Calculated properties

Q: What does r²SCAN give for the Mo₂N(202̄1) surface (P6₃/mmc)?
A: The surface energy γ is 2.9 J m⁻².

Task: estimate the r²SCAN result for the ordered Sr₀.₂₅Ca₀.₇₅Zr₄C₃N₂(0001) surface (R3̄m) (another cut).
Answer: surface energy γ 2.8 J m⁻²

Q: What does r²SCAN give for the AlP₂O₆NH₃F(011̄1) surface (P3)?
A: The surface energy γ is 0.5 J m⁻².

Task: estimate the r2SCAN+rVV10 result for the CaInPTe(101̄0) surface (P6₃mc) (remark: may be polar).
Answer: surface energy γ 0.9 J m⁻²

Task: estimate the r2SCAN+rVV10 result for the SiPCl(011̄8) surface (R3m) (remark: may be polar).
Answer: surface energy γ 0.8 J m⁻²

Q: What does r²SCAN give for the eta-carbide-type Ti₄Cu₂O(100) surface?
A: The surface energy γ is 2.2 J m⁻².

Q: What does r²SCAN give for the CsAg₇Bi₈F₃₂(213) surface (I4/mmm) (remark: perhaps lowered by a distortion)?
A: The surface energy γ is 0.4 J m⁻².

Q: What does r²SCAN give for the ThGe(0001) surface (P6₃/mmc)?
A: The surface energy γ is 0.8 J m⁻².

Task: estimate the r²SCAN result for the Sc₃Sb₂Se(010) surface (Immm).
Answer: surface energy γ 0.5 J m⁻²

Q: What does r²SCAN give for the double perovskite Sr₂AlSbO₆(311) surface?
A: The surface energy γ is 1.5 J m⁻².

Task: estimate the r²SCAN result for the ZnAl₄(101̄4) surface (R3̄m).
Answer: surface energy γ 0.9 J m⁻²

Q: What does r²SCAN give for the Zr₂RhB₆(231) surface (Pbam)?
A: The surface energy γ is 2.1 J m⁻².

Task: estimate the r2SCAN+rVV10 result for the LaZnPO(102) surface (P4/nmm).
Answer: surface energy γ 0.9 J m⁻²

Q: What does r2SCAN+rVV10 give for the ordered KGa₀.₅Al₀.₅Te₂(211) surface (I4̄2m)?
A: The surface energy γ is 0.4 J m⁻².

Task: estimate the r²SCAN result for the Nb₃₆O₃₇(111) surface (Cmmm).
Answer: surface energy γ 2.4 J m⁻²

Task: estimate the r2SCAN+rVV10 result for the SnGe₈(21̄1̄4) surface (P3̄).
Answer: surface energy γ 1.3 J m⁻²

Task: estimate the r2SCAN+rVV10 result for the (110) surface of MnGeSb2 (I-42d).
Answer: surface energy γ 0.7 J m⁻²

Task: estimate the r2SCAN+rVV10 result for the Ag₂CdSnSe₃S(001) surface (Cm).
Answer: surface energy γ 0.3 J m⁻²

Task: estimate the r²SCAN result for the ScNi₃Cu₂(112̄3) surface (R3m) (no spin).
Answer: surface energy γ 2.1 J m⁻²

Q: What does r²SCAN give for the PaCoSn(210) surface (F4̄3m) (no spin)?
A: The surface energy γ is 1.5 J m⁻².

Q: What does r²SCAN give for the CuSi₂P₃(001) surface (Imm2)?
A: The surface energy γ is 1.0 J m⁻².

Q: What does r²SCAN give for the Laves phase Mg₂Cu₃Si(202̄3) surface?
A: The surface energy γ is 1.4 J m⁻².

Q: What does r²SCAN give for the KIrS₂(202̄1) surface (P3̄m1)?
A: The surface energy γ is 0.7 J m⁻².

Q: What does r²SCAN give for the (110) surface of (NH4)6Tl3Mg8RuF27 (P1) (remark: may be polar)?
A: The surface energy γ is 0.8 J m⁻².